Simulation summary

DFT (PBEsol) gives fcc cobalt metal a mass per unit volume of 9.442 g cm⁻³, a mean NN distance of 2.447 Å, a lattice constant a of 3.461 Å and an avg. NN distance at the Co site (12 neighbors) of 2.447 Å. Measurements on it find a density of 8.67 g/cm³ (cubic, single crystal, 298 K, X-ray diffraction) and a = 3.544 Å (β, fcc, 298 K).
DFT (PBEsol) predicts that N8PbSi5 (space group Pm) has a mass per unit volume of 4.785 g cm⁻³, a mean NN distance of 1.765 Å, a lattice constant a of 7.664 Å, a b-axis length of 2.998 Å, a cell length c of 7.876 Å and an angle between the a and c axes of the conventional cell of 118.2 deg.
DFT (PBEsol) gives half-Heusler BiLuNi (space group F-43m) (ε_biax = -1% in the (001) plane) a mass per unit volume of 11.91 g cm⁻³, a mean NN distance of 2.717 Å, a shortest Lu–X distance (X in the first shell) of 2.717 Å, a longest Lu–neighbour distance in the first coordination sphere of 2.717 Å and an εzz (z normal to the (001) plane) of 0.541 %.
rev-vdW-DF2 predicts that BaO2Sn (space group Pma2) has a mass per unit volume of 6.056 g cm⁻³, a mean NN distance of 2.210 Å, a lattice constant a of 5.060 Å, a b-axis length of 5.677 Å, a cell length c of 5.499 Å and an avg. NN distance at the Ba site (4 neighbors) of 2.724 Å.